{"compound": "tetragonal AgCsO4Os", "space_group": "I-4", "system": "same cell size and shape as CsNaOsO4", "method": "DFT-PBEsol", "remark": "without LO-TO splitting", "top zone-centre optical mode [cm⁻¹]": 853}
{"compound": "In3AlP4", "space_group": "R3m", "method": "hybrid DFT (HSE06)", "remark": "without LO-TO splitting", "top zone-centre optical mode [cm⁻¹]": 441}